Computed values

Q: What does rVV10 give for rhombohedral Br2CY2 (space group R-3m) (remark: without LO-TO splitting)?
A: The highest zone-center phonon frequency is 488 cm-1.

Task: estimate the PET-OMat-S (machine-learned potential) result for monoclinic ordered PbGe0.25Sn0.75 (space group Cm).
Answer: formation energy 0.19 eV/atom

Task: estimate the DFT (PBEsol) result for tetragonal ordered NaAgBr1.5I0.5 (space group P4/mmm).
Answer: volume 25.4 Å³/atom

Task: estimate the hybrid DFT (HSE06) result for rhombohedral ordered Mg0.4Hg0.4Zn0.2S (space group R3m) (biaxial ε∥ = -2.25%, (11-20) plane).
Answer: lowest optical phonon at the zone centre (negative if imaginary) 22.17 cm⁻¹

Task: estimate the PET-OMAD-S (machine-learned potential) result for Ta4NbW (space group C2/m) (+1.6% biaxial strain in the (010) plane, other dimensions held).
Answer: energy relative to the unstrained cell 10.20 meV/atom and mean in-plane stress, positive in tension 5.774 GPa

Q: What does rev-vdW-DF2 give for monoclinic Hf2S5SeTi (space group Cm) (remark: doubtful: it includes the strain energy of another functional's geometry)?
A: The energy of mixing from Hf2TiS6 and Hf2TiSe6 in the C2/m structure is 3.942 meV/atom.

Task: estimate the DFT (PBEsol) result for trigonal CaF6InV (space group P312).
Answer: lowest optical phonon at the zone centre (negative if imaginary) 50.09 cm⁻¹

Task: estimate the MACE-MPA-0 (machine-learned potential) result for triclinic As6Cu2GePb3 (space group P1).
Answer: bulk modulus 49 GPa

Q: What does hybrid DFT (HSE06) give for monoclinic AgGeP3Si (space group Cm)?
A: The formation energy is -0.08 eV/atom.

Q: What does DFT (PBEsol) give for trigonal MoNbV (space group P3m1)?
A: The phonon-limited resistivity at 300 K is 11.9 μΩ cm.

Task: estimate the hybrid DFT (HSE06) result for hexagonal BeHg2STe2 (space group P63mc).
Answer: theoretical band gap 0.00 eV

Q: What does HSE06+BSE give for Rb2LiGaF6 (space group Fm-3m)?
A: The binding energy of the lowest direct exciton is 2.348 eV, the energy of the lowest bright exciton is 6.963 eV and the refractive index at 589 nm with excitons is 1.530.